otherwise H-terminated Si(110), band of the Si-H stretch of SiH bonded to three Si (3 modes per cell) at the reacting site before the step SiHCl3(g) → SiHCl2* + Cl* (at two bonded surface atoms (bare Si and bare Si)), 1.3 nm² cell by rev-vdW-DF2 => average bond length for the stretching mode 1.507 Å
amorphous SiO2 with 4.1 OH per nm², band of the O-H stretch of OH bonded to Si (2 modes per cell) at the reacting site before the step O-H* + SiMe2(NMe2)2 → O-SiMe(NMe2)2* + CH4, 1.5 nm² cell by r²SCAN+rVV10 (remark: one small patch, and a learned potential made the glass) => average bond length for the stretching mode 0.959 Å, longitudinal Cartesian force constant between the bonded atoms 50.8 eV/Å²
amorphous Al2O3 with 7.2 OH per nm², band of the Al-O stretch of OH bonded to Al (mixed with the motion of the slab's own bonds; one mode per cell) at the reacting site before the step O-H* + SiMe3(NMe2) → O-SiMe3* + HNMe2, 1.1 nm² cell by DFT-PBEsol (remark: one small patch, and a learned potential made the glass) => average bond length for the stretching mode 1.726 Å
NH2/NH-terminated β-Si3N4(0001) (6.0 NH2 nm⁻², 6.0 NH nm⁻²), band of the Si-N stretch of NH2 bonded to Hf and Si (mixed with the motion of the slab's own bonds; one mode per cell) at the reacting site after the step N-H* + Hf(NMe2)4 → N-Hf(NMe2)3* + HNMe2, 1.5 nm² cell by DFT-PBEsol (remark: the product may have lower forms) => average bond length for the stretching mode 1.766 Å
hydroxylated m-HfO2(-111) surface (OH coverage: 2.3 nm⁻² terminal, 2.3 nm⁻² bridging), band of the antisymmetric Hf-O stretch of O bonded to two Hf (mixed with the antisymmetric Hf-O stretch of O bonded to three Hf; one mode per cell) at the reacting site after the step O-H* + O-HfCl3* → (O)2HfCl2* + HCl (earlier: HfCl4 binds at O-H and loses Cl as HCl), 1.3 nm² cell by rev-vdW-DF2 (remark: the product may have lower forms) => average bond length for the stretching mode 1.907 Å
AlN(10-10) fully covered with Al–NH2 and N–H groups (one adsorbate per top-layer Al or N), band of the antisymmetric Al-N stretch of NH bonded to three Al (mixed with the skeletal bend at NH bonded to three Al; skeletal bend at Al bonded to four N; 9 modes per cell), 0.9 nm² cell by r²SCAN+rVV10 => average bond length for the stretching mode 1.889 Å, longitudinal Cartesian force constant between the bonded atoms 9.4 eV/Å², weight of the assigned motion in the band 51 %
hydrogen-covered (100) face of Si0.5Ge0.5 (2×1 phase, one H bound to each dimer atom), band of the Si-H stretch of SiH bonded to Ge and two Si (mixed with the Si-H stretch of SiH bonded to two Ge and Si; one mode per cell), 1.2 nm² cell by r²SCAN+rVV10 (remark: one random arrangement of the alloy) => average bond length for the stretching mode 1.492 Å, longitudinal Cartesian force constant between the bonded atoms 16.1 eV/Å², weight of the assigned motion in the band 60 %
bare Mo(110) surface, band of the symmetric Mo-N stretch of NH2 bonded to two Mo (mixed with the skeletal bend at Mo bonded to 10 Mo and N; one mode per cell) at the reacting site after the step NH3 → NH2* + H* (NH3 dissociates at a bond to H), 1.1 nm² cell by rev-vdW-DF2 (remark: the product may have lower forms) => average bond length for the stretching mode 2.172 Å
Ge(100)-(2×1) with coadsorbed OH and H (one pair per dimer, all OH along one edge of the dimer row), band of the Ge-H stretch of GeH bonded to three Ge (3 modes per cell) at the reacting site after the step O-H* + HfCl4 → O-HfCl3* + HCl, 1.3 nm² cell by rev-vdW-DF2 (remark: the product may have lower forms) => average bond length for the stretching mode 1.549 Å